Calculated properties

GGA-PBEsol predicts that VSiC2 (Pm) has a calculated band gap of 0.00 eV.